At the r2SCAN meta-GGA level, Zr4As3P [P-3m1] shows a width of the hyperbolic region of 0.00 eV and an average interband ε₂ between 800 and 2500 nm of 34.

At the r2SCAN meta-GGA level, Ga2Ru3Sc [Cmmm] shows an elastic stiffness C11 of 294 GPa, an elastic stiffness C12 of 125 GPa, an elastic stiffness C13 of 127 GPa, an elastic stiffness C22 of 315 GPa, an elastic stiffness C23 of 147 GPa and an elastic stiffness C33 of 284 GPa.

According to r²SCAN+rVV10 shifted to the HSE06 gap, C28H24N8O10Zn [P-1] has a direct absorption edge (α = 1 μm⁻¹) of 2.97 eV, a calculated blueshift of the absorption onset from the bandgap of 0.03 eV, a direct absorption edge (α = 10 μm⁻¹) of 3.76 eV, a linear absorption coefficient (direct transitions, 589 nm) of 0.00 per μm and a limiting efficiency of a 0.5-micrometre-thick solar cell based on the direct absorption spectrum of 3.0 %.

According to r2SCAN meta-GGA, BaMn4P4Y [P4/mmm] has a cell volume per atom of 18 Å3/atom.

At the r2SCAN meta-GGA level, Rb2HfSi2O7 [P21/m] shows an EFG Vzz (Hf) of 7.81 ×10²¹ V/m², a Hf quadrupolar asymmetry parameter ηQ of 0.13, a magnitude of the Hf quadrupole coupling constant of 637 MHz and a highest-frequency Hf NQR line of 136 MHz.

At the r²SCAN+rVV10 level, C12H14N4O6 [P-1] shows an E above hull of 200 meV per atom, an E_coh per atom of 4.89 eV atom⁻¹ and a volumetric mass density of 1.57 g/cc.

At the r²SCAN+rVV10 level, Cl2Cs2K2O [I4/mmm] shows an EFG Vzz (Cs) of -13.6 ×10²¹ V/m², a Cs quadrupolar asymmetry parameter ηQ of 0.00, a magnitude of the Cs quadrupole coupling constant of 1.12 MHz, a highest-frequency Cs NQR line of 0.241 MHz, an EFG Vzz (K) of -9.03 ×10²¹ V/m² and a K quadrupolar asymmetry parameter ηQ of 0.21.

At the r²SCAN+rVV10 level, PTe5Y6 [C2/m] shows a ρλ figure of merit along the worst transport axis of 38.5 ×10⁻¹⁶ Ω m².

According to r²SCAN+rVV10, C18H16Cl4N2O2 [P-1] has a H–O nearest-neighbor distance of 1.02 Å, a C–H nearest-neighbor distance of 1.08 Å, a C–N nearest-neighbor distance of 1.31 Å, a C–O nearest-neighbor distance of 1.32 Å, a closest C–C contact distance of 1.38 Å and a C–Cl nearest-neighbor distance of 1.72 Å.

At the r2SCAN meta-GGA level, AlPd6Pt2 [P4_2/mnm] shows a density of states at the Fermi energy of 1.14 per eV per atom.

At the HSE06 hybrid DFT level, AsCdCeO [P4/nmm] shows a calculated minimum direct band gap of 1.82 eV.

At the r²SCAN+rVV10 shifted to the HSE06 gap level, Cl5Cs6I [C2/m] shows a n(0) of 1.61, a high-frequency dielectric constant of 2.59, a 589 nm refractive index of 1.63, a double refraction at long wavelengths of 0.001, a Δn(589 nm) of 0.001 and an Abbe no. of 40.

According to r²SCAN+U shifted to the HSE06 gap, CeKO12P4 [P2_1/c] has a direct absorption edge (α = 1 μm⁻¹) of 6.89 eV, a calculated blueshift of the absorption onset from the bandgap of 2.09 eV, a direct absorption edge (α = 10 μm⁻¹) of 9.94 eV, a linear absorption coefficient (direct transitions, 589 nm) of 0.00 per μm and a limiting efficiency of a 0.5-micrometre-thick solar cell based on the direct absorption spectrum of 0.0 %.

According to r2SCAN meta-GGA, Cu6Ge [R-3m] has a closest Cu–Cu contact distance of 2.42 Å and a Cu–Ge nearest-neighbor distance of 2.50 Å.

At the r2SCAN meta-GGA level, LaZn3Ge [Cmcm] shows a formation energy from the elements of -0.5 eV atom⁻¹.

According to HSE06 hybrid DFT, C12H9N2O5PV [P2_1/m] has a highest V on-site moment magnitude within atom-centered spheres of 0.71 Bohr magnetons.

At the r²SCAN+rVV10 level, AgBr6NaSb [P312] shows an EFG Vzz (Na) of -0.05 ×10²¹ V/m², a Na quadrupolar asymmetry parameter ηQ of 0.00, a magnitude of the Na quadrupole coupling constant of 0.132 MHz, a highest-frequency Na NQR line of 0.066 MHz, an EFG Vzz (Ag) of 0.76 ×10²¹ V/m² and an Ag quadrupolar asymmetry parameter ηQ of 0.00.

According to r2SCAN meta-GGA, K3NaHf2O6 [C2/m] has a cell volume per atom of 14 Å3/atom.

According to r²SCAN+rVV10, AcAu2RbSb2 [P-3m1] has an average interband ε₂ between 800 and 2500 nm of 10.

At the r2SCAN meta-GGA level, AsIn2Pt3 [Cmcm] shows a magnitude of the As quadrupole coupling constant of 38.9 MHz and a highest-frequency As NQR line of 20.8 MHz.

At the r²SCAN+rVV10 level, CsNpTiTe5 [Pmma] shows a Ti–Te nearest-neighbor distance of 2.77 Å, a closest Te–Te contact distance of 3.07 Å, a Np–Te nearest-neighbor distance of 3.15 Å and a Cs–Te nearest-neighbor distance of 3.92 Å.

According to r²SCAN+rVV10, GeLa6S3Sb2 [C2/m] has a La–S nearest-neighbor distance of 2.99 Å, a La–Ge nearest-neighbor distance of 3.05 Å and a La–Sb nearest-neighbor distance of 3.16 Å.

According to r2SCAN meta-GGA, AsBi2Rh3 [Cmc2_1] has an imaginary part of the interband dielectric function at 3 eV of 17 and an imaginary part of the interband dielectric function at 5 eV of 9.3.

According to r²SCAN+rVV10, BaAs3 [C2/m] has a K/μ of 1.66, a longitudinal speed of sound of 3.74 km/s, a shear wave velocity of 2.16 km/s, an average elastic wave velocity vm of 2.40 km/s, a θD of 237 K and a κL,min of 0.49 W/m·K.

According to HSE06 hybrid DFT, HgBeS2 [I-42d] has a calculated Eg of 2.5 eV.

According to r2SCAN meta-GGA, NdOSbZn [P4/nmm] has a K/μ of 2.40, a longitudinal speed of sound of 3.95 km/s, a shear wave velocity of 2.05 km/s, an average elastic wave velocity vm of 2.29 km/s, a θD of 248 K and a κL,min of 0.59 W/m·K.

At the r²SCAN+rVV10 level, CaMnBi2 [P4/nmm] shows a wavelength of the dip in reflectivity of 600 nm and a reflectance R(λ_dip) of 35 %.

At the r2SCAN meta-GGA level, TaFeNiPt [Pmmm] shows a density of states at the Fermi energy of 0.71 per eV per atom.

At the r²SCAN+rVV10 level, RaAc2MnS5 [I4/mcm] shows an E above hull of 0.0 meV per atom, an E_coh per atom of 5.38 eV atom⁻¹, a volumetric mass density of 6.28 g/cc and an energy of formation including the spin-orbit interaction of -2.239 eV atom⁻¹.

According to r²SCAN+U, Cs2NiO12Pu3 [P-1] has a net spin moment of 0.3 μB per atom.

According to r2SCAN meta-GGA, Y2TiNi3Ge4 [P-4m2] has an imaginary part of the interband dielectric function at 3 eV of 12 and an imaginary part of the interband dielectric function at 5 eV of 9.8.

According to r2SCAN meta-GGA, K2Cu3US5 [Cmcm] (remark: metallic, and in good metals electrons carry most of the heat) has a K/μ of 1.77, a longitudinal speed of sound of 3.85 km/s, a shear wave velocity of 2.19 km/s, an average elastic wave velocity vm of 2.43 km/s, a θD of 258 K and a κL,min of 0.58 W/m·K.